Computed values

* Hf2TaC3 (001) (Immm, #71), 14.5 Å slab: PBEsol E_surf 3.65 J/m^2
* HfTiMo2Si4 (100) (C2/m, #12), 6.3 Å slab: PBEsol WF 4.05 eV